Computed values

With HSE06@PBE, we obtain for BaSnZr2O6 (P4/mmm) (on the lattice of PbSnZr2O6) a theoretical bandgap of 4.29 eV.
With DFT-PBEsol, we obtain for Sn3PbGe4Si4 (Cm) (+0.5% uniaxial strain along [010]) a N(E) within ~0.4 eV of E_F of 0.067 states/eV per atom, an E_strained − E_unstrained of 0.166 meV/atom and a stress along the uniaxial loading direction (positive for tension) of 0.474 GPa.